First-principles data

LaNi2ScSi2 in #164 was studied in DFT (r2SCAN), where its superconducting energy gap equals 0.037 meV, its London magnetic penetration depth equals 61 nm, its coherence length equals 2000 nm, its γ (with electron-phonon mass enhancement) equals 8.0 mJ/(K² mol of formula units), its N_↑(E_F) + N_↓(E_F) equals 0.41 per eV per atom and its unscreened plasma energy ħω_pl equals 3.8 eV.